Computed values

compound  case  functional  remark  energy of mixing from InI and InCl as such sheets [meV/atom]
ordered InI0.5Cl0.5  isolated sheet  rSCAN  doubtful: it includes the strain energy of another functional's geometry  39.66